Computed values

DFT (r2SCAN) gives CoAl2SO8 (Cmmm) (+1.6% biaxial strain in the (001) plane, other dimensions held) a highest spin moment of any atom of 0.781 μ_B and a ⟨σ∥⟩ (tension positive) of 7.453 GPa. M06-SX gives Sc2CI2 (P-3m1) (-1.5% biaxial strain in the (0001) plane) a calculated E_gap of 0.68 eV. DFT (LDA) gives bismuth (Bi) (Pnma) (remark: doubtful) an average DOS within approximately ±0.4 eV of the Fermi level of 0.471 states/eV per atom. hybrid DFT (HSE06) gives Zn6S3Se2Te (R3m) (+1.5% shear strain between [0001] and [1-100]) a calculated smallest direct gap of 1.262 eV, an energy difference ΔE with respect to the unstrained lattice of 0.409 meV/atom and a σ_shear of 0.386 GPa.